La2GeO4S in Pbcm, orthorhombic was studied in HSE06 hybrid DFT, where its calculated smallest direct band-gap energy E_g,dir equals 3.61 eV, its calculated SOC-corrected band gap equals 3.59 eV, its density equals 5.49 g/cm³ and its energy relative to competing phases equals 5 meV/atom.
Within HSE06 hybrid DFT, NH4AgZn2F6 in Pmn21 is found to have a calculated smallest direct band-gap energy E_g,dir of 4.42 eV and a calculated SOC-corrected band gap of 4.30 eV.
Within HSE06 hybrid DFT, Al10Si2O19 in Pm is found to have a calculated smallest direct band-gap energy E_g,dir of 5.80 eV.
PdW4Mo3S14 in R3, rhombohedral was studied in r2SCAN+rVV10, where its calculated smallest direct band-gap energy E_g,dir equals 1.16 eV.
Within HSE06 hybrid DFT, MgSc6C2O6 in Fm-3m, cubic is found to have a calculated smallest direct band-gap energy E_g,dir of 0.64 eV.
Al6C5 in P-3m1, trigonal was studied in r2SCAN meta-GGA, where its calculated smallest direct band-gap energy E_g,dir equals 0.81 eV.
Within HSE06 hybrid DFT, CrSnF7 in Imma, orthorhombic is found to have a calculated smallest direct band-gap energy E_g,dir of 5.60 eV.
W3TeS5 in C2/m, monoclinic was studied in HSE06 hybrid DFT, where its calculated smallest direct band-gap energy E_g,dir equals 1.00 eV and its calculated SOC-corrected band gap equals 0.82 eV.
KNa2Li6Sb3 in Immm, orthorhombic was studied in r2SCAN meta-GGA, where its calculated smallest direct band-gap energy E_g,dir equals 1.90 eV and its calculated SOC-corrected band gap equals 1.23 eV.
Ba8B12S7 in P4/mmm, tetragonal was studied in HSE06 hybrid DFT, where its calculated smallest direct band-gap energy E_g,dir equals 0.83 eV.
Within HSE06 hybrid DFT, Zn3Ga4Al3Ge3N13 in P6_3, hexagonal is found to have a calculated smallest direct band-gap energy E_g,dir of 3.05 eV and a calculated SOC-corrected band gap of 3.05 eV.
SmPS4 in I4_1/acd, tetragonal was studied in HSE06 hybrid DFT (remark: 4f levels left out), where its calculated smallest direct band-gap energy E_g,dir equals 3.28 eV.
Within HSE06 hybrid DFT, HfZrNi2Ge2 in P-4m2, tetragonal is found to have a calculated smallest direct band-gap energy E_g,dir of 0.77 eV and a calculated SOC-corrected band gap of 0.73 eV.
Within HSE06 hybrid DFT, Sc2Ga4O9 in C2/m is found to have a calculated smallest direct band-gap energy E_g,dir of 4.57 eV and a calculated SOC-corrected band gap of 4.57 eV.
B3AsP2 in Cc, monoclinic was studied in HSE06 hybrid DFT, where its calculated smallest direct band-gap energy E_g,dir equals 2.62 eV and its calculated SOC-corrected band gap equals 1.85 eV.
La2Mn3O9 in C2/m, monoclinic was studied in HSE06 hybrid DFT, where its calculated smallest direct band-gap energy E_g,dir equals 1.85 eV.
Within HSE06 hybrid DFT, Ca2BiO2(AsO4) in Cmc2_1, orthorhombic is found to have a calculated smallest direct band-gap energy E_g,dir of 4.58 eV.
Within HSEsol, RbKNaInCl6 in P2_1, monoclinic is found to have a calculated smallest direct band-gap energy E_g,dir of 5.34 eV, a calculated SOC-corrected band gap of 5.25 eV, a density of 2.73 g/cm³ and an energy relative to competing phases of 32 meV/atom.
Cs8Li4Ga3AlAs8 in C2, monoclinic was studied in HSE06+D3, where its calculated smallest direct band-gap energy E_g,dir equals 1.57 eV, its calculated SOC-corrected band gap equals 1.43 eV, its density equals 5.02 g/cm³ and its energy relative to competing phases equals 2 meV/atom.
HgIn2GaSnP5 in P21 was studied in r2SCAN+rVV10, where its calculated smallest direct band-gap energy E_g,dir equals 0.82 eV.
Within r2SCAN meta-GGA, orthorhombic Ag2CrO4 is found to have a calculated smallest direct band-gap energy E_g,dir of 1.58 eV.
Within HSE06 hybrid DFT, Ra2MgWO6 in Fm-3m is found to have a calculated smallest direct band-gap energy E_g,dir of 4.38 eV and a calculated SOC-corrected band gap of 4.28 eV.
KSc3Zr2N6 in P-3m1, trigonal was studied in r2SCAN meta-GGA, where its calculated smallest direct band-gap energy E_g,dir equals 1.90 eV.
Within HSE06 hybrid DFT, RbAc6P5Te2 in R-3m is found to have a calculated smallest direct band-gap energy E_g,dir of 0.87 eV, a density of 6.46 g/cm³ and an energy relative to competing phases of 27 meV/atom.
LiCuO2 in R-3m, rhombohedral was studied in HSE06 hybrid DFT, where its calculated smallest direct band-gap energy E_g,dir equals 2.73 eV.
Ca3CdZnAs2S2 in P2_1/m, monoclinic was studied in HSE06 hybrid DFT, where its calculated smallest direct band-gap energy E_g,dir equals 1.69 eV.
LiCuCdGeS4 in Pc, monoclinic was studied in HSE06 hybrid DFT, where its calculated smallest direct band-gap energy E_g,dir equals 2.50 eV and its calculated SOC-corrected band gap equals 2.50 eV.
Within HSE06 hybrid DFT, Zr2N2Se in P-3m1, trigonal is found to have a calculated smallest direct band-gap energy E_g,dir of 2.48 eV, a calculated SOC-corrected band gap of 0.97 eV, a density of 6.34 g/cm³ and an energy relative to competing phases of 15 meV/atom.
Within HSE06 hybrid DFT, Sn6SiO8 in F-43m, cubic is found to have a calculated smallest direct band-gap energy E_g,dir of 2.62 eV, a density of 5.16 g/cm³ and an energy relative to competing phases of 54 meV/atom.
Within HSE06 hybrid DFT, Ba2PtSe in R-3m, rhombohedral is found to have a calculated smallest direct band-gap energy E_g,dir of 2.14 eV and a calculated SOC-corrected band gap of 1.91 eV.
SrZrN2 in P6_3/mmc, hexagonal was studied in HSE06 hybrid DFT, where its calculated smallest direct band-gap energy E_g,dir equals 1.88 eV and its calculated SOC-corrected band gap equals 1.42 eV.
Within HSE06 hybrid DFT, Ca10Sb2Te7 in I-4m2, tetragonal is found to have a calculated smallest direct band-gap energy E_g,dir of 1.18 eV.